First-principles data

We ran r2SCAN+rVV10 on Sn3PbTe4 (tin lead telluride) (space group Pm-3m) (remark: doubtful: the cell and its end members may not have kept one structure) and found that its mixing enthalpy with respect to Fm-3m SnTe and Fm-3m PbTe is 5.685 meV/atom.

We ran MACE-MPA-0 (machine-learned potential) on SnPbTe2 (tin lead telluride) (space group P4/mmm) (remark: doubtful: the cell and its end members may not have kept one structure) and found that its mixing enthalpy with respect to Fm-3m SnTe and Fm-3m PbTe is 4.540 meV/atom.

When SnPb3Te4 (tin lead telluride) (space group Pm-3m) is calculated with DFT-PBE (remark: doubtful: the cell and its end members may not have kept one structure), the mixing enthalpy with respect to Fm-3m SnTe and Fm-3m PbTe is 4.193 meV/atom.